Computed values

| Compound | Case | Method | Remark | Passivation reaction energy (negative if exothermic) exchanging atoms with black P and Ge (Fermi level at mid-gap of Ge) [eV] |
|---|---|---|---|---|
| undercoordinated Ge site (one dangling bond, three bonds to Ge) occupied by P instead of Ge near the interface between a film of Al$_2$O$_3$ and its Ge(001) substrate | 0.5 Å deep in Ge, interface 2, bottom Ge(001)/Al$_2$O$_3$ interface | HISS | one site in one model; not checked against measurements | -0.79 |